Computed values

r2SCAN run on AgAl₃As₂Se₂ (P-4m2, #115) finished: Ag phonon band center = 72 cm^-1, Al phonon band center = 302 cm^-1, As phonon band center = 179 cm^-1, Se phonon band center = 148 cm^-1
r2SCAN+SOC run on Ag₂Se (Pnma, #62), holes (remark: The undoped crystal's own electrons and holes change the coefficient by 10 μV/K or more up to 10¹⁹ per cm³ at 300 K, up to 10²⁰ at 600 K and up to 10²⁰ at 900 K, and the second set's often at heavier doping and lower temperature too. Those values hang on the gap, and on giving electrons and holes the same relaxation time. r2SCAN usually makes a gap too narrow. HSE06 gives these bands a gap of 0.28 eV) finished: highest power factor normalised by the relaxation time at 300 K = 28 ×10¹⁰ W/(m K² s), highest power factor normalised by the relaxation time at 600 K = 59 ×10¹⁰ W/(m K² s), highest power factor normalised by the relaxation time at 900 K = 81 ×10¹⁰ W/(m K² s)
r2SCAN run on Na₅Al(PO₄)₂F₂ (P-3, #147) finished: average on-site force constant of Na = 57 N/m, average on-site force constant of Al = 338 N/m, average on-site force constant of P = 1044 N/m, average on-site force constant of O = 346 N/m, average on-site force constant of F = 123 N/m
r2SCAN+rVV10 and r2SCAN run on Hg₃Se₂Cl₂ (I2₁3, #199) finished: maximum longitudinal piezoelectric coefficient e_33* = 0.25 C/m², maximum longitudinal piezoelectric strain constant = 11.9 pC/N, maximum piezoelectric strain constant in shear = 20.6 pC/N, magnitude of the hydrostatic piezoelectric coefficient d_h = 0.0 pC/N, highest longitudinal piezoelectric coefficient g = 91.8 mV m/N, max. thickness-mode k² = 1.2 %
r2SCAN run on La₂Rh₃Sn₅ (Ibam, #72) finished: root-mean-square displacement of lanthanum atoms along a at 298 K = 0.093 Å, root mean square displacement (RMSD) of La along the crystallographic b axis at 298 K = 0.088 Å, √⟨u_c²⟩ of La at 298 K = 0.098 Å, root-mean-square displacement of rhodium atoms along a at 298 K = 0.088 Å, root mean square displacement (RMSD) of Rh along the crystallographic b axis at 298 K = 0.086 Å, √⟨u_c²⟩ of Rh at 298 K = 0.097 Å
r2SCAN run on Ag2CdGeS4 (Pmn21) finished: largest ω_LO among the polar modes = 402 cm^-1
r2SCAN+SOC run on ZnWO₄ (P2/c, #13), holes finished: highest power factor normalised by the relaxation time at 300 K = 28 ×10¹⁰ W/(m K² s), highest power factor normalised by the relaxation time at 600 K = 41 ×10¹⁰ W/(m K² s), highest power factor normalised by the relaxation time at 900 K = 44 ×10¹⁰ W/(m K² s)
r2SCAN+SOC run on SrZrGe2O7 (C2), electrons finished: highest power factor normalised by the relaxation time at 300 K = 2.9 ×10¹⁰ W/(m K² s), highest power factor normalised by the relaxation time at 600 K = 7.6 ×10¹⁰ W/(m K² s), highest power factor normalised by the relaxation time at 900 K = 13 ×10¹⁰ W/(m K² s)
r2SCAN run on LaCo₂B₂ (I4/mmm, #139) finished: electron–phonon coupling constant λ = 0.34, share of the total EPC constant due to the three lowest-frequency phonon branches = 43 %, SC transition temperature (Tc) = 0.00 K, anisotropic superconducting transition temperature = 0.19 K, phonon-enhanced Sommerfeld coefficient = 6.3 mJ/(K² mol of formula units), D(E_F) including both spins = 0.40 per eV per atom
r2SCAN run on BaZnGe (P6₃/mmc, #194) (remark: without LO-TO splitting) finished: highest Γ-point phonon frequency = 190 cm^-1
HSE06+SOC run on MgCdGe₂As₄ (I-4, #82), holes finished: S at carrier concentration 1e+18 cm⁻³ and T = 300 K = 373 uV/K, S at carrier concentration 1e+19 cm⁻³ and T = 300 K = 207 uV/K, S at carrier concentration 1e+20 cm⁻³ and T = 300 K = 107 uV/K, S at carrier concentration 1e+21 cm⁻³ and T = 300 K = 41 uV/K
r2SCAN+rVV10 run on Ba3LaInS6 (R-3c) finished: average on-site force constant of Ba = 68 N/m, average on-site force constant of La = 136 N/m, average on-site force constant of In = 121 N/m, average on-site force constant of S = 85 N/m